Computed values

At the linear response in r2SCAN level, orthorhombic Pd3BaGe [Imma, No. 74] shows an electron-phonon coupling constant of 0.43. According to linear response in r2SCAN, cubic Al3RhSc4 [Im-3m, No. 229] (spin-orbit: if heavy) has an electron-phonon coupling constant of 0.12. According to linear response in r2SCAN, monoclinic Hf5O2N5 [C2/m, No. 12] has an electron-phonon coupling constant of 0.38. According to linear response in r2SCAN, tetragonal Ru5Zr4Y [P4/mmm, No. 123] has an electron-phonon coupling constant of 0.12. At the linear response in r2SCAN level, monoclinic Tb5SbTe5 [C2/m, No. 12] shows an electron-phonon coupling constant of 0.26. At the linear response in r2SCAN level, monoclinic Ti6C3O2 [C2/m, No. 12] shows an electron-phonon coupling constant of 0.27. According to linear response in r2SCAN, tetragonal Ti6C2N [P42/mnm, No. 136] has an electron-phonon coupling constant of 0.37. At the linear response in r2SCAN level, orthorhombic Ru2NdB2 [Fddd, No. 70] (spin-orbit: if heavy) shows an electron-phonon coupling constant of 0.48. According to linear response in r2SCAN, rhombohedral Zr4CN3 [R-3m, No. 166] has an electron-phonon coupling constant of 0.674. At the linear response in PBEsol level, orthorhombic In5Pd6Ba3 [Immm, No. 71] shows an electron-phonon coupling constant of 0.47. At the linear response in r2SCAN level, orthorhombic Al2Mo3Si4 [C222, No. 21] (spin-orbit: if heavy) shows an electron-phonon coupling constant of 0.39. At the linear response in PBEsol level, fcc lanthanum [Fm-3m, No. 225] (remark: relaxed again to a volume 9% smaller than its try's) shows an electron-phonon coupling constant of 2.58. Measurements on La (α, P63/mmc) find an electron–phonon coupling constant of 0.76. At the linear response in r2SCAN level, Sc5N4 [R-3m] shows an electron-phonon coupling constant of 0.22. At the linear response in r2SCAN level, cubic HfP (hafnium phosphide) [Fm-3m, No. 225] shows an electron-phonon coupling constant of 0.82. According to linear response in r2SCAN, orthorhombic GaPdSm [Pnma, No. 62] has an electron-phonon coupling constant of 0.607. At the linear response in r2SCAN level, tetragonal ZrY4N5 [I4/mmm, No. 139] shows an electron-phonon coupling constant of 0.40. At the linear response in r2SCAN level, monoclinic Hf5ScN6 [C2/m, No. 12] shows an electron-phonon coupling constant of 0.70. According to linear response in r2SCAN, orthorhombic ZnRuTm [Pnma, No. 62] has an electron-phonon coupling constant of 0.30. According to linear response in r2SCAN, trigonal Hf2YN3 [P-3m1, No. 164] has an electron-phonon coupling constant of 0.59. At the linear response in PBEsol level, orthorhombic CdAgK [Imma, No. 74] shows an electron-phonon coupling constant of 0.29. At the linear response in r2SCAN level, trigonal Nb3Ba2KO9 [P-3m1, No. 164] shows an electron-phonon coupling constant of 0.20. At the linear response in r2SCAN level, monoclinic Nb2Zr2C3 [C2/m, No. 12] shows an electron-phonon coupling constant of 0.30. At the linear response in r2SCAN level, BaAgGe [Imm2] shows an electron-phonon coupling constant of 0.188. According to linear response in r2SCAN, orthorhombic NbSi [Cmcm, No. 63] has an electron-phonon coupling constant of 0.84. At the linear response in r2SCAN level, orthorhombic Ga3Ho2Si [Pmm2, No. 25] shows an electron-phonon coupling constant of 0.62. At the linear response in r2SCAN level, monoclinic Ti2GeSi [P21/m, No. 11] shows an electron-phonon coupling constant of 0.12. At the linear response in r2SCAN level, tetragonal MoTa2 [I4/mmm, No. 139] shows an electron-phonon coupling constant of 0.71. According to linear response in r2SCAN, orthorhombic Cr2V3B6 [Cmmm, No. 65] has an electron-phonon coupling constant of 0.39. At the linear response in r2SCAN level, orthorhombic ZnTi4N2 [Cmcm, No. 63] shows an electron-phonon coupling constant of 0.24. According to linear response in r2SCAN, hexagonal InPdSc [P-62m, No. 189] has an electron-phonon coupling constant of 0.45. At the linear response in r2SCAN level, cubic InTi3C4 [Pm-3m, No. 221] shows an electron-phonon coupling constant of 0.45. According to linear response in r2SCAN, orthorhombic Sn5Pt3Nd2 [Cmc21, No. 36] has an electron-phonon coupling constant of 0.40.